According to HSEsol, the InZnCsCl6 (11-20) surface (space group P312, No. 149) (film thickness 6.5 Å) has a CBM depth below vacuum of 3.47 eV.